Calculated properties

Compound  Space group  Case  Method  Remark  Result
In2GaAlO6  Cm  -  RPBE  -  mh* (harmonic average over directions) 3.150 m₀
La2BiAl3O9  P-3m1, #164  -  WC  doubtful  mh* (harmonic average over directions) 1.317 m₀
alpha-LiAlO2  -  -  PW91  -  mh* (harmonic average over directions) 1.658 m₀
GaBPSb  P3m1, #156  -  GLLB-SC  -  mh* (harmonic average over directions) 0.248 m₀
Sc3Y2N5  I4/mmm, #139  -  r²SCAN  -  mh* (harmonic average over directions) 0.361 m₀
In2Al2As3Sb  Pm, #6  -  PBEsol+D3(BJ)  doubtful  mh* (harmonic average over directions) 0.117 m₀
GeSi4C5  R3m  -  GGA-PBEsol  -  mh* (harmonic average over directions) 0.514 m₀
Ti5SiN8  F-43m  -1% biaxial strain in the (001) plane  r²SCAN  -  mh* (harmonic average over directions) 0.687 m₀; E_strain 2.988 meV/atom; mean biaxial stress (tension positive) -4.390 GPa
InGaO3  Cm, #8  +2% [010] uniaxial strain  GGA-PBE  -  mh* (harmonic average over directions) 2.032 m₀
GeO  Cmc21  at 2 GPa  rev-vdW-DF2  -  mh* (harmonic average over directions) 1.192 m₀
Ga4B3P7  Cm, #8  +3% [001] uniaxial strain  DFT-LDA  -  mh* (harmonic average over directions) 0.267 m₀
In4GaP5  Imm2, #44  -  GGA-PBEsol  -  mh* (harmonic average over directions) 0.134 m₀